Within r2SCAN, Tl4BaV2O8 [I422] is found to have a magnetization M of 0.00 μ_B/atom.
SnBrF [Cmce, no. 64] was studied in r2SCAN+rVV10, where its magnetization M equals 0.00 μ_B/atom.
Within r2SCAN+rVV10, Li3HS [P4/mbm, no. 127] is found to have a magnetization M of 0.00 μ_B/atom.
Within LDA, AlMoO4 [C2/m] is found to have a magnetization M of 0.00 μ_B/atom.